Simulation summary

* ordered HfZr0.5Ti0.5N [Amm2], (010) face, 3.7 Å film: MS-PBEl density of states N(E) averaged over approximately E_F ± 0.2 eV 0.857 states/eV per atom
* Ga2Ag7Au2 [C2/m]: HSE06 (remark: doubtful: it includes the strain energy of another functional's geometry) ΔH_f -0.03 eV per atom
* ScAgGa [P63/mmc]: r²SCAN a-axis length 4.456 Å, c-axis lattice parameter 6.429 Å, D_calc 6.687 g cm⁻³, average nearest-neighbor distance ⟨d_NN⟩ 2.726 Å, separation of the closest pair of atoms 2.572 Å
* Ga5IrSc3 [P-62m], (10-10) face, 5.7 Å film: HISS calculated bandgap energy 0.00 eV
* SnRu6Hf5 [Immm], (001) face, 6.8 Å film: r²SCAN surface energy 2.75 J/m²
* ordered AlP0.4Sb0.6 [Imm2], (100) face, 6.2 Å film: GGA-PBEsol (remark: doubtful) work function 5.05 eV
* Bi8Ag3Ca4 [P-4m2], neutral Bi on the Ag site (site 2 of 3), 30-atom cell, from the pure elements: r²SCAN (remark: doubtful) defect formation enthalpy ΔH_f 0.44 eV
* AuMn4C2As [P-6m2]: MACE-MPA-0 (machine-learned potential) elastic modulus C44 30.31 GPa, ν_VRH 0.297, polycrystalline P-wave velocity 4.066 km/s, speed of sound (shear waves, polycrystal) 2.187 km/s, Θ_D (elastic) 318.1 K
* ZrSnS3Se [C2/m], neutral S-on-Sn antisite (next to 6 S), 24-atom cell, from the pure elements: HSE06 (remark: doubtful: it includes the strain energy of another functional's geometry) defect formation enthalpy ΔH_f 3.00 eV
* Al2Ga2In3As7 [P1], neutral In on the Ga site (site 2 of 2), 28-atom cell, from the pure elements: GGA-PBEsol defect formation enthalpy ΔH_f 0.26 eV
* PdMoTa2 [P4/mmm], (110) face, 4.6 Å film: r2SCAN+SOC surface energy 2.29 J/m²
* CrInBF6 [P1]: OFR2 largest local spin magnetic moment μ_spin 3.634 μB